compound  space group  system  method  remark  result  lab value
CuNiO2  I4122  +3% biaxial strain in the (100) plane  PBEsol+DMFT  -  maximum PM-phase persistent d-shell moment 1.807 μ_B; instantaneous d-shell moment (maximum over sites) 1.860 μ_B  -
Sn₂VS₃Te₂Se  Cm  with the lattice vectors of TaSn₂S₃Te₂Se  PBEsol+DMFT  -  maximum PM-phase persistent d-shell moment 1.359 μ_B; instantaneous d-shell moment (maximum over sites) 2.101 μ_B; QP mass enhancement 2.278  -
Zr4V4SiGe3  Pm  -  PET-OMAD-S (machine-learned potential)  -  frequency of the lowest Γ-point optical mode (negative values denote imaginary frequencies) 118.6 cm-1  -
V2MoNi  P4/mmm  at 6 GPa  rSCAN  -  density of states within about 0.2 eV of the Fermi energy 1.207 states/eV per atom; Fermi velocity averaged over the Fermi surface 2.501 10⁵ m/s  -
intermetallic MnFeCo₂Ni₄  Pmm2  -  PET-OMat-S (machine-learned potential)  -  frequency of the lowest Γ-point optical mode (negative values denote imaginary frequencies) 152.6 cm-1  -
platinum silicide PtSi₂  C2/m  -  r²SCAN  -  length of lattice vector a 8.154 Å; b lattice parameter 3.785 Å; c lattice constant 7.174 Å; D_calc 8.871 g cm⁻³; average nearest-neighbor distance 2.410 Å; β angle of the conventional unit cell 121.8 degrees  -
Rb2MgGeS4  I-42m  -  HSE06  -  calculated min. direct gap 4.174 eV; reciprocal of the direction-averaged inverse hole effective mass 0.860 m_0  -
yttrium titanium tantalum oxide YTiTa₂O₈  P2  -  SevenNet-0 (machine-learned potential)  -  volume 12.4 Å3/atom  -
strontium osmium iron oxide SrOsFeO₆  P-31m  -  PBEsol  not the ground state  density of states within about 0.4 eV of the Fermi energy 0.452 states/eV per atom; spin polarization near E_F -22.89 %; maximum site-projected spin moment 2.158 μ_B  -
ordered Ba₀.₅Sr₀.₅Zr₀.₅Ti₀.₅O₃  F-43m  [001] axis strained uniaxially by +4.5%  GLLB-SC  -  electron effective mass m* 0.84 m_0  -
Zn₂Ba₂PSbO  Cm  -  HSE06  -  volume 23.9 Å3/atom  -
lanthanum copper phosphide La₂Cu₄P₃  I-4m2  -  HSE06  -  volume 18.2 Å3/atom  -
barium gallium aluminum germanide Ba₂Ga₃Al₄Ge  P-4m2  +4.5% (001) biaxial strain, out-of-plane dimension fixed  HSE03  -  calculated E_gap 0.00 eV  -
KMgBiI6  P312  -  PET-OMAD-S (machine-learned potential)  without LO-TO splitting  top zone-centre optical mode 207 cm-1  -
B2 YIn  -  -  PBEsol  -  D_calc 6.686 g cm⁻³; average nearest-neighbor distance 3.203 Å; length of lattice vector a 3.699 Å; ⟨d_NN⟩ (In site, 8-fold coordination) 3.203 Å  a = 3.806 Å (CsCl type, 298 K)
Cd2GaBiO6  R3  -  MACE-MPA-0 (machine-learned potential)  -  volume 12.8 Å3/atom  -